Simulation summary

formula, symmetry, system, theory, remark, classical capture barrier from the configuration-coordinate curves (electron capture at charge +1) [eV], Marcus capture barrier (electron capture at charge +1) [eV], Marcus capture barrier (hole capture at charge 0) [eV]
4H-SiC, P63mc, "interstitial Si, net spin 1 μB at charge +1 and 0 μB at charge 0", HSE, "a lower state was found; one charge is never the lowest (negative U); such barriers missed their lab check, and real ones can be far lower", 0.68, 0.50, 1.24